DFT results

| crystal | space group | functional | CIELAB lightness | redness (a*) | CIE 1976 b* coordinate | C* |
|---|---|---|---|---|---|---|
| LaPd3Bi3 | P63/m | r2SCAN+rVV10 | 75 | 3 | 2 | 3 |